Relaxed structures from a DFT study of these cases, among others:
- the reaction HfH3* + F* + H2(g) → HfH4* + HF(g) at a top Hf atom (originally bonded to 6 F) on HfF4(-111)
- the reaction HfH4* → Hf vacancy + HfH4(g) at a top Hf atom (originally bonded to 6 F) on HfF4(-111)
- the reaction Hf* + 4 F* → Hf vacancy + HfF4(g) at a top Hf atom (originally bonded to 6 F) on HfF4(-111)
- the reaction Hf* + 4 F* + 4 H2(g) → Hf vacancy + HfH4(g) + 4 HF(g) at a top Hf atom (originally bonded to 6 F) on HfF4(-111)
- the etch reaction HfF4(s) + 4 H2(g) → HfH4(g) + 4 HF(g) of bulk HfF4 (C2/c)
- the reaction HfH3* + F* + SiH4(g) → HfH4* + SiH3F(g) at a top Hf atom (originally bonded to 6 F) on HfF4(-111)
- the reaction Hf* + 4 F* + 4 SiH4(g) → Hf vacancy + HfH4(g) + 4 SiH3F(g) at a top Hf atom (originally bonded to 6 F) on HfF4(-111)
- a top Hf atom (originally bonded to 6 F) carrying 3 H (the surface has 3 F fewer) on HfF4(-111)

They can include metastable forms and reference structures, such as a clean host or a free molecule. Learned potentials proposed many of the starting structures, and made any amorphous part.

A slab (F152H4Hf39), relaxed in r2SCAN+rVV10 with the first 69 atoms held:
195
Lattice="12.5099 0 0 -5.5877 14.193 0 0 0 35" pbc="T T F"
F 2.806 2.562 6
F 9.289 7.303 6.003
F 3.25 12.025 6.001
F 7.399 2.317 6.46
F 1.357 7.042 6.458
F 7.832 11.774 6.458
F 9.179 4.508 6.99
F 3.135 9.234 7.002
F -2.896 13.965 7
Hf 2.873 1.562 7.592
Hf 9.352 6.297 7.591
Hf 3.318 11.026 7.593
F 4.962 1.694 7.654
F -1.068 6.424 7.657
F 5.406 11.157 7.656
F 10.967 2.08 7.878
F 4.935 6.812 7.878
F -1.099 11.543 7.879
F 0.926 1.595 8.066
F 7.404 6.326 8.066
F 1.37 11.058 8.068
Hf 6.797 2.468 8.224
Hf 0.766 7.2 8.225
Hf 7.242 11.93 8.226
F 5.95 4.295 8.403
F -0.084 9.026 8.404
F 6.392 13.757 8.407
F 2.838 3.26 8.813
F 9.318 7.992 8.816
F 3.283 12.723 8.813
F 7.476 0.687 8.967
F 1.449 5.42 8.967
F 7.925 10.15 8.967
F 8.323 3.148 9.326
F 2.291 7.88 9.329
F -3.742 12.61 9.329
F 3.163 0.768 9.55
Hf 11.789 1.54 9.489
F 9.638 5.498 9.549
Hf 5.758 6.271 9.489
Hf -0.275 11.001 9.49
F 3.607 10.232 9.551
F 9.937 0.584 9.859
F 3.909 5.311 9.859
F -2.126 10.045 9.86
F 5.786 2.323 10.029
F 0.604 3.093 10.028
F -0.245 7.053 10.029
F 7.082 7.824 10.027
F 6.231 11.78 10.029
F 1.05 12.554 10.03
F 10.603 3.17 10.136
F 4.571 7.9 10.135
F -1.461 12.632 10.136
F 0.861 0.434 10.394
F 7.336 5.162 10.395
F 1.303 9.893 10.395
Hf 2.266 4.192 10.596
Hf 8.743 8.924 10.597
Hf 2.71 13.655 10.597
F 3.833 2.986 11.087
Hf 9.09 4.203 11.057
F -2.197 7.72 11.088
Hf 3.058 8.934 11.057
F 4.281 12.452 11.087
Hf -2.975 13.665 11.057
F 6.87 0.623 11.476
F 0.838 5.354 11.476
F 7.316 10.086 11.477
F 11.543 1.471 11.612
F 5.501 6.209 11.614
F -0.527 10.933 11.623
F 4.398 0.503 11.696
F -1.63 5.227 11.689
F 4.841 9.953 11.686
F 7.494 3.027 11.784
F 1.451 7.764 11.784
F -4.577 12.485 11.805
Hf 5.527 2.201 12.036
Hf -0.497 6.922 12.039
Hf 5.976 11.636 12.055
F 9.232 0.391 12.235
F 3.199 5.131 12.247
F 1.702 3.045 12.291
F 8.184 7.764 12.27
F -2.845 9.86 12.251
F 2.143 12.5 12.3
F 2.078 0.615 12.647
F 9.871 3.004 12.576
F 3.826 7.734 12.57
F -2.193 12.467 12.576
F 8.551 5.331 12.655
F 2.52 10.04 12.689
F 5.46 4.087 12.879
F -0.587 8.809 12.894
F 5.905 13.528 12.887
Hf 10.633 1.261 13.441
F 3.921 2.241 13.423
F -2.093 6.941 13.41
F 4.354 11.681 13.394
Hf 4.603 6.016 13.468
Hf -1.442 10.721 13.463
F 0.116 1.554 13.831
F 6.298 1.583 13.8
F 0.287 6.329 13.818
F 6.591 6.331 13.814
F 6.668 10.918 13.856
F 0.546 10.983 13.86
Hf 2.052 2.116 14.171
Hf 8.548 6.847 14.151
Hf 2.489 11.568 14.177
F 8.713 1.512 14.297
F 2.697 6.272 14.334
F -3.368 11.054 14.315
F 1.415 4.048 14.51
F 8.002 8.788 14.49
F 1.778 13.489 14.536
F 10.743 2.778 14.917
F 4.705 7.587 14.915
F -1.315 12.256 14.926
F 2.675 0.236 14.991
F 9.195 4.975 14.997
F 3.258 9.778 15.087
F 10.769 0.162 15.188
F 4.753 4.897 15.212
F -1.426 9.605 15.221
Hf 7.193 1.157 15.62
Hf 1.179 5.882 15.646
F 3.856 12.145 15.637
F 3.454 2.52 15.73
F -2.573 7.278 15.701
Hf 7.703 10.609 15.673
F 5.291 0.212 15.763
F -0.696 4.893 15.756
F 1.024 2.095 16.002
F 7.535 6.769 15.959
F 1.489 11.477 16.018
F 5.992 2.733 16.071
F -0.06 7.442 16.122
F 6.402 12.13 16.064
F 6.128 9.324 16.18
F 8.669 0.07 16.449
F 2.67 4.759 16.445
F 8.596 2.599 16.497
Hf 10.121 3.943 16.501
F 2.509 7.341 16.548
Hf -1.95 13.43 16.508
Hf 4.072 8.651 16.617
F -3.499 9.419 16.614
F -3.43 12.035 16.551
Hf 4.373 3.821 17.122
Hf 4.8 13.345 17.073
Hf -1.685 8.512 17.163
F 12.162 0.189 17.314
F 5.341 7.112 17.334
H 4.591 10.45 17.291
F 11.387 2.583 17.423
F 6.168 4.805 17.426
F 0.041 9.654 17.364
F -0.664 12.066 17.417
F 2.106 0.236 17.455
F 8.589 4.901 17.491
F 6.84 0.905 17.619
F 0.841 5.591 17.64
F 2.507 9.632 17.618
H 7.463 10.712 17.656
Hf 7.281 6.472 17.992
Hf 0.783 1.796 18.053
F 2.595 2.713 18.075
F -1.64 4.913 18.111
F 9.189 7.3 18.064
Hf 1.217 11.241 18.072
F 3.032 12.186 18.06
F 4.362 0.156 18.153
F 9.967 0.317 18.513
H 4.587 8.834 18.491
F 5.149 2.562 18.626
F 3.941 4.972 18.565
F -2.108 9.671 18.613
Hf 5.931 10.171 18.646
F 5.648 12.175 18.582
F -0.798 7.319 18.664
F 7.025 8.45 18.688
F 0.401 3.558 19.214
F 0.866 13.052 19.204
Hf 5.896 0.823 19.473
Hf -0.134 5.538 19.482
F 0.748 0.908 19.703
F 7.161 5.884 19.768
F 1.118 10.442 19.767
F 7.385 1.565 20.344
F 1.359 6.21 20.399
H 5.728 10.242 20.448
F 4.668 0.606 20.883
F -1.399 5.316 20.857

A slab (F152H4Hf39), relaxed in r2SCAN+rVV10 with the first 69 atoms held:
195
Lattice="12.5099 0 0 -5.5877 14.193 0 0 0 35" pbc="T T F"
F 2.806 2.562 6
F 9.289 7.303 6.003
F 3.25 12.025 6.001
F 7.399 2.317 6.46
F 1.357 7.042 6.458
F 7.832 11.774 6.458
F 9.179 4.508 6.99
F 3.135 9.234 7.002
F -2.896 13.965 7
Hf 2.873 1.562 7.592
Hf 9.352 6.297 7.591
Hf 3.318 11.026 7.593
F 4.962 1.694 7.654
F -1.068 6.424 7.657
F 5.406 11.157 7.656
F 10.967 2.08 7.878
F 4.935 6.812 7.878
F -1.099 11.543 7.879
F 0.926 1.595 8.066
F 7.404 6.326 8.066
F 1.37 11.058 8.068
Hf 6.797 2.468 8.224
Hf 0.766 7.2 8.225
Hf 7.242 11.93 8.226
F 5.95 4.295 8.403
F -0.084 9.026 8.404
F 6.392 13.757 8.407
F 2.838 3.26 8.813
F 9.318 7.992 8.816
F 3.283 12.723 8.813
F 7.476 0.687 8.967
F 1.449 5.42 8.967
F 7.925 10.15 8.967
F 8.323 3.148 9.326
F 2.291 7.88 9.329
F -3.742 12.61 9.329
F 3.163 0.768 9.55
Hf 11.789 1.54 9.489
F 9.638 5.498 9.549
Hf 5.758 6.271 9.489
Hf -0.275 11.001 9.49
F 3.607 10.232 9.551
F 9.937 0.584 9.859
F 3.909 5.311 9.859
F -2.126 10.045 9.86
F 5.786 2.323 10.029
F 0.604 3.093 10.028
F -0.245 7.053 10.029
F 7.082 7.824 10.027
F 6.231 11.78 10.029
F 1.05 12.554 10.03
F 10.603 3.17 10.136
F 4.571 7.9 10.135
F -1.461 12.632 10.136
F 0.861 0.434 10.394
F 7.336 5.162 10.395
F 1.303 9.893 10.395
Hf 2.266 4.192 10.596
Hf 8.743 8.924 10.597
Hf 2.71 13.655 10.597
F 3.833 2.986 11.087
Hf 9.09 4.203 11.057
F -2.197 7.72 11.088
Hf 3.058 8.934 11.057
F 4.281 12.452 11.087
Hf -2.975 13.665 11.057
F 6.87 0.623 11.476
F 0.838 5.354 11.476
F 7.316 10.086 11.477
F 11.548 1.497 11.613
F 5.491 6.202 11.602
F -0.524 10.948 11.606
F 4.404 0.504 11.699
F -1.636 5.234 11.697
F 4.837 9.963 11.701
F 7.498 3.027 11.787
F 1.47 7.751 11.781
F -4.56 12.471 11.796
Hf 5.536 2.193 12.045
Hf -0.498 6.923 12.038
Hf 5.979 11.644 12.05
F 9.234 0.409 12.229
F -2.829 9.87 12.227
F 1.702 3.049 12.293
F 3.192 5.132 12.256
F 8.193 7.827 12.34
F 2.149 12.537 12.329
F 2.079 0.627 12.638
F 9.873 3.023 12.589
F 8.542 5.36 12.641
F 3.835 7.741 12.573
F -2.191 12.477 12.58
F 2.521 10.078 12.656
F -0.557 8.818 12.833
F 5.931 13.541 12.816
F 5.464 4.089 12.87
Hf 10.639 1.261 13.443
F 3.93 2.244 13.423
F -2.095 6.973 13.426
Hf -1.426 10.72 13.446
F 4.362 11.725 13.431
Hf 4.602 6.01 13.456
F 0.124 1.555 13.837
F 6.315 1.583 13.824
F 0.287 6.326 13.814
F 6.579 6.363 13.777
F 6.673 10.922 13.841
F 0.556 11.049 13.806
Hf 2.059 2.122 14.167
Hf 8.538 6.831 14.173
Hf 2.494 11.564 14.185
F 8.72 1.531 14.307
F -3.365 10.987 14.287
F 2.704 6.3 14.352
F 1.43 4.061 14.498
F 1.89 13.502 14.619
F 7.818 8.747 14.66
F 4.72 7.616 14.902
F -1.332 12.25 14.92
F 2.682 0.258 14.967
F 10.74 2.736 14.957
F 9.257 4.974 14.954
F 3.152 9.707 15.009
F 10.761 0.06 15.092
F -1.294 9.573 15.14
F 4.779 4.905 15.195
Hf 1.167 5.845 15.637
F 5.314 0.199 15.747
Hf 7.239 1.155 15.657
F 3.469 2.539 15.73
F -0.693 4.865 15.745
F -2.622 7.327 15.714
Hf 7.703 10.61 15.653
F 3.86 11.992 15.743
F 7.506 6.629 15.947
F 1.025 2.135 16.001
F 1.427 11.478 15.994
F 6.504 12.219 16.007
F 6.019 2.719 16.119
F -0.081 7.397 16.121
F 5.737 9.748 16.214
F 2.711 4.789 16.43
F 8.838 0.172 16.519
F 8.567 2.627 16.523
Hf 10.111 3.956 16.52
F -3.269 9.614 16.517
F -3.466 12.107 16.477
Hf -1.955 13.453 16.482
F 2.456 7.335 16.58
Hf 3.984 8.622 16.552
Hf 4.398 3.841 17.132
Hf 4.863 13.249 17.072
Hf -1.643 8.523 17.163
F 12.149 0.21 17.272
F 5.252 7.211 17.315
F 0.103 9.623 17.335
F 2.1 0.261 17.429
F 6.132 4.907 17.446
F 8.624 4.957 17.437
F -0.729 12.049 17.412
F 11.36 2.578 17.464
H 7.359 8.613 17.546
F 2.623 9.789 17.511
F 6.855 0.777 17.626
F 0.845 5.532 17.623
H 7.549 10.724 17.576
Hf 0.781 1.809 18.049
Hf 7.273 6.602 18.018
F 2.862 12.304 18.04
F 4.352 0.174 18.133
F 2.595 2.72 18.072
F -1.619 4.917 18.127
F 9.206 7.389 18.09
Hf 1.161 11.288 18.064
F 5.351 11.574 18.215
H 4.59 9.186 18.331
F 5.188 2.561 18.613
F 3.917 4.947 18.595
F -2.027 9.66 18.644
F -0.761 7.309 18.66
Hf 6.382 9.784 18.656
F 4.576 14.124 18.726
F 0.409 3.547 19.238
H 6.447 7.965 19.292
F 0.714 13.003 19.289
Hf 5.864 0.81 19.482
Hf -0.11 5.535 19.487
F 0.747 0.884 19.678
F 7.441 5.772 19.698
F 1.194 10.377 19.705
F 7.405 1.477 20.321
F 1.42 6.224 20.332
F 7.088 10.329 20.293
F 4.629 0.697 20.895
F -1.32 5.34 20.91

A slab (F152H4Hf39), relaxed in r2SCAN+rVV10 with the first 69 atoms held:
195
Lattice="12.5099 0 0 -5.5877 14.193 0 0 0 35" pbc="T T F"
F 2.806 2.562 6
F 9.289 7.303 6.003
F 3.25 12.025 6.001
F 7.399 2.317 6.46
F 1.357 7.042 6.458
F 7.832 11.774 6.458
F 9.179 4.508 6.99
F 3.135 9.234 7.002
F -2.896 13.965 7
Hf 2.873 1.562 7.592
Hf 9.352 6.297 7.591
Hf 3.318 11.026 7.593
F 4.962 1.694 7.654
F -1.068 6.424 7.657
F 5.406 11.157 7.656
F 10.967 2.08 7.878
F 4.935 6.812 7.878
F -1.099 11.543 7.879
F 0.926 1.595 8.066
F 7.404 6.326 8.066
F 1.37 11.058 8.068
Hf 6.797 2.468 8.224
Hf 0.766 7.2 8.225
Hf 7.242 11.93 8.226
F 5.95 4.295 8.403
F -0.084 9.026 8.404
F 6.392 13.757 8.407
F 2.838 3.26 8.813
F 9.318 7.992 8.816
F 3.283 12.723 8.813
F 7.476 0.687 8.967
F 1.449 5.42 8.967
F 7.925 10.15 8.967
F 8.323 3.148 9.326
F 2.291 7.88 9.329
F -3.742 12.61 9.329
F 3.163 0.768 9.55
Hf 11.789 1.54 9.489
F 9.638 5.498 9.549
Hf 5.758 6.271 9.489
Hf -0.275 11.001 9.49
F 3.607 10.232 9.551
F 9.937 0.584 9.859
F 3.909 5.311 9.859
F -2.126 10.045 9.86
F 5.786 2.323 10.029
F 0.604 3.093 10.028
F -0.245 7.053 10.029
F 7.082 7.824 10.027
F 6.231 11.78 10.029
F 1.05 12.554 10.03
F 10.603 3.17 10.136
F 4.571 7.9 10.135
F -1.461 12.632 10.136
F 0.861 0.434 10.394
F 7.336 5.162 10.395
F 1.303 9.893 10.395
Hf 2.266 4.192 10.596
Hf 8.743 8.924 10.597
Hf 2.71 13.655 10.597
F 3.833 2.986 11.087
Hf 9.09 4.203 11.057
F -2.197 7.72 11.088
Hf 3.058 8.934 11.057
F 4.281 12.452 11.087
Hf -2.975 13.665 11.057
F 6.87 0.623 11.476
F 0.838 5.354 11.476
F 7.316 10.086 11.477
F 11.563 1.527 11.611
F 5.526 6.231 11.627
F -0.547 10.912 11.613
F 4.413 0.495 11.706
F -1.621 5.213 11.663
F 4.844 9.96 11.714
F 7.5 3.016 11.785
F 1.44 7.784 11.795
F -4.552 12.481 11.757
Hf 5.538 2.187 12.049
Hf -0.502 6.914 12.04
Hf 5.985 11.649 12.043
F 9.234 0.425 12.21
F 3.211 5.134 12.229
F -2.848 9.873 12.226
F 1.705 3.056 12.306
F 8.192 7.807 12.331
F 2.133 12.583 12.354
F 2.098 0.628 12.642
F 9.877 3.022 12.603
F 3.819 7.741 12.571
F 2.503 10.133 12.597
F -2.215 12.451 12.592
F 8.531 5.332 12.654
F 5.923 13.565 12.748
F 5.471 4.082 12.86
F -0.618 8.802 12.938
Hf 10.654 1.248 13.429
F 3.938 2.237 13.437
F -2.1 6.877 13.366
F 4.367 11.715 13.437
Hf 4.616 6.001 13.459
Hf -1.461 10.712 13.471
F 0.141 1.525 13.838
F 6.337 1.592 13.847
F 0.301 6.345 13.821
F 0.523 11.086 13.8
F 6.846 11.196 13.82
F 6.597 6.303 13.879
Hf 2.059 2.133 14.181
Hf 8.552 6.832 14.18
Hf 2.465 11.563 14.155
F 8.758 1.494 14.315
F 2.708 6.245 14.303
F -3.337 10.833 14.385
F 1.461 4.055 14.536
F 7.749 8.712 14.617
F 2.003 13.536 14.709
F 4.671 7.515 14.912
F 2.971 9.705 14.938
F -1.386 12.279 14.92
F 2.652 0.264 15.001
F 10.791 2.698 14.975
F 9.352 5.007 14.965
F 5.186 14.167 15.04
F 4.788 4.861 15.199
F -1.276 9.695 15.292
F 5.625 9.827 15.466
Hf 1.217 5.921 15.646
F -2.55 7.49 15.553
Hf 7.263 1.18 15.676
F 3.459 2.549 15.749
F -0.615 4.865 15.741
Hf 7.591 10.518 15.683
F 3.868 11.915 15.735
F 5.294 0.197 15.779
F 0.991 2.101 16.024
F 1.399 11.572 15.972
F 7.719 6.591 16.053
F -0.066 7.442 16.12
F 6.035 2.739 16.154
F 6.476 12.194 16.171
F 8.565 2.675 16.419
Hf 10.186 3.963 16.492
F 2.733 4.822 16.453
F 2.512 7.42 16.492
Hf 4.069 8.784 16.47
F -3.5 12.026 16.537
Hf -2.011 13.424 16.502
F -3.486 9.477 16.626
F 9.004 0.342 16.696
F 5.869 7.855 17.043
Hf 4.834 13.14 17.008
Hf 4.404 3.863 17.127
Hf -1.624 8.579 17.138
F 1.968 0.196 17.444
F 0.154 9.662 17.404
F 2.645 9.954 17.434
F -0.726 12.076 17.421
F 11.841 0.321 17.499
F 11.367 2.649 17.522
F 8.638 4.774 17.499
F 6.086 5.063 17.49
F 6.862 0.737 17.614
F 0.91 5.639 17.637
H 4.933 10.092 17.599
H 7.001 10.192 17.601
F 9.467 7.241 17.945
F -1.564 5.03 18.043
Hf 1.199 11.324 18.042
F 2.91 12.467 17.989
F 4.275 0.203 18.144
Hf 0.78 1.838 18.081
F 2.612 2.675 18.075
Hf 7.521 6.45 18.168
H 4.131 8.42 18.422
F 5.222 2.578 18.6
F 3.897 4.888 18.634
H 7.655 8.376 18.601
F -2.044 9.743 18.584
F 5.368 12.301 18.626
F -0.657 7.43 18.69
Hf 5.923 9.116 18.877
F 0.451 3.62 19.193
F 0.715 13.027 19.28
F 5.943 7.1 19.389
Hf 5.826 0.813 19.465
Hf -0.085 5.623 19.469
F 0.738 0.96 19.735
F 1.325 10.476 19.711
F 8.116 5.739 19.797
F 7.415 1.45 20.248
F 1.413 6.22 20.428
F 5.869 9.989 20.533
F -1.354 5.344 20.827
F 4.644 0.721 20.921

A slab (F152H4Hf39), relaxed in r2SCAN+rVV10 with the first 69 atoms held:
195
Lattice="12.5099 0 0 -5.5877 14.193 0 0 0 35" pbc="T T F"
F 2.806 2.562 6
F 9.289 7.303 6.003
F 3.25 12.025 6.001
F 7.399 2.317 6.46
F 1.357 7.042 6.458
F 7.832 11.774 6.458
F 9.179 4.508 6.99
F 3.135 9.234 7.002
F -2.896 13.965 7
Hf 2.873 1.562 7.592
Hf 9.352 6.297 7.591
Hf 3.318 11.026 7.593
F 4.962 1.694 7.654
F -1.068 6.424 7.657
F 5.406 11.157 7.656
F 10.967 2.08 7.878
F 4.935 6.812 7.878
F -1.099 11.543 7.879
F 0.926 1.595 8.066
F 7.404 6.326 8.066
F 1.37 11.058 8.068
Hf 6.797 2.468 8.224
Hf 0.766 7.2 8.225
Hf 7.242 11.93 8.226
F 5.95 4.295 8.403
F -0.084 9.026 8.404
F 6.392 13.757 8.407
F 2.838 3.26 8.813
F 9.318 7.992 8.816
F 3.283 12.723 8.813
F 7.476 0.687 8.967
F 1.449 5.42 8.967
F 7.925 10.15 8.967
F 8.323 3.148 9.326
F 2.291 7.88 9.329
F -3.742 12.61 9.329
F 3.163 0.768 9.55
Hf 11.789 1.54 9.489
F 9.638 5.498 9.549
Hf 5.758 6.271 9.489
Hf -0.275 11.001 9.49
F 3.607 10.232 9.551
F 9.937 0.584 9.859
F 3.909 5.311 9.859
F -2.126 10.045 9.86
F 5.786 2.323 10.029
F 0.604 3.093 10.028
F -0.245 7.053 10.029
F 7.082 7.824 10.027
F 6.231 11.78 10.029
F 1.05 12.554 10.03
F 10.603 3.17 10.136
F 4.571 7.9 10.135
F -1.461 12.632 10.136
F 0.861 0.434 10.394
F 7.336 5.162 10.395
F 1.303 9.893 10.395
Hf 2.266 4.192 10.596
Hf 8.743 8.924 10.597
Hf 2.71 13.655 10.597
F 3.833 2.986 11.087
Hf 9.09 4.203 11.057
F -2.197 7.72 11.088
Hf 3.058 8.934 11.057
F 4.281 12.452 11.087
Hf -2.975 13.665 11.057
F 6.87 0.623 11.476
F 0.838 5.354 11.476
F 7.316 10.086 11.477
F 11.558 1.509 11.612
F 5.504 6.214 11.608
F -0.541 10.952 11.618
F 4.407 0.498 11.707
F -1.634 5.238 11.703
F 4.842 9.959 11.704
F 7.502 3.026 11.785
F 1.464 7.754 11.785
F -4.56 12.49 11.78
Hf 5.536 2.191 12.041
Hf -0.495 6.927 12.037
Hf 5.994 11.635 12.078
F 9.231 0.427 12.222
F 3.196 5.131 12.244
F -2.845 9.875 12.231
F 1.699 3.055 12.29
F 8.166 7.819 12.335
F 2.155 12.546 12.345
F 2.085 0.64 12.632
F 9.877 3.033 12.591
F 8.537 5.361 12.624
F 3.832 7.737 12.572
F 2.519 10.089 12.639
F -2.218 12.466 12.608
F -0.575 8.819 12.836
F 5.909 13.553 12.822
F 5.468 4.089 12.864
Hf 10.644 1.267 13.43
F 3.933 2.255 13.425
Hf 4.603 6.005 13.448
F -2.107 6.979 13.419
Hf -1.45 10.72 13.467
F 4.372 11.691 13.457
F 0.129 1.562 13.84
F 6.326 1.594 13.815
F 6.589 6.304 13.797
F 0.286 6.37 13.837
F 0.546 11.018 13.826
F 6.811 11.003 13.814
Hf 8.522 6.823 14.139
Hf 2.059 2.138 14.162
Hf 2.486 11.552 14.193
F 8.729 1.538 14.306
F 2.709 6.293 14.317
F -3.285 10.847 14.431
F 1.454 4.095 14.483
F 1.842 13.482 14.639
F 8.005 8.724 14.711
F 10.764 2.767 14.944
F 9.261 4.968 14.929
F 4.746 7.559 14.896
F -1.305 12.25 14.939
F 2.688 0.288 14.964
F 3.043 9.691 15.003
F 10.77 0.106 15.102
F 4.727 4.882 15.194
F -1.255 9.484 15.173
Hf 7.238 1.16 15.647
Hf 1.223 5.886 15.636
F 5.312 0.239 15.733
F 3.472 2.541 15.736
F -2.559 7.228 15.713
F 5.574 9.864 15.72
F -0.646 4.91 15.766
Hf 7.654 10.574 15.817
F 3.817 12.018 15.758
F 1.032 2.19 15.999
F 7.529 6.66 15.952
F 1.395 11.41 16.034
F 6.459 12.248 15.974
F 6.024 2.732 16.114
F -0.034 7.491 16.126
F -3.471 12.21 16.443
F 8.811 0.171 16.484
F 8.59 2.655 16.522
Hf 10.135 3.969 16.494
F 2.655 4.757 16.473
F 2.538 7.363 16.51
Hf 4.095 8.715 16.512
Hf -1.945 13.484 16.481
F -3.039 9.82 16.831
Hf -1.65 8.43 17.023
Hf 4.889 13.301 17.045
Hf 4.398 3.836 17.122
H 7.243 9.146 17.099
F 12.196 0.248 17.26
F 5.304 7.251 17.341
F 2.129 0.328 17.446
F 6.154 4.907 17.376
F 8.658 5.022 17.409
F -0.678 12.13 17.434
F 11.381 2.625 17.468
F 6.861 0.804 17.624
F -0.229 9.72 17.647
F 2.621 9.751 17.551
H 7.521 11.102 17.634
F 0.859 5.736 17.651
Hf 0.802 1.842 18.045
Hf 7.258 6.562 18
F 9.145 7.54 18.02
F 4.37 0.221 18.137
F 2.627 2.752 18.094
F -1.602 4.991 18.083
H 4.926 9.411 18.07
Hf 1.209 11.325 18.097
F 2.898 12.324 18.067
F 5.434 11.775 18.288
F 10.148 0.105 18.628
F 5.214 2.603 18.619
F 3.967 5.002 18.558
F -0.896 7.404 18.678
Hf 6.599 10.118 18.961
F 0.442 3.644 19.198
H 8.415 10.045 19.219
F 6.712 8.081 19.295
F 0.761 13.037 19.311
Hf 5.885 0.845 19.482
Hf -0.13 5.595 19.478
F 7.422 5.612 19.608
F 0.735 0.968 19.699
F 1.227 10.416 19.741
F 7.415 1.543 20.317
F 1.326 6.356 20.384
F 6.257 10.688 20.72
F 4.653 0.717 20.896
F -1.392 5.373 20.851
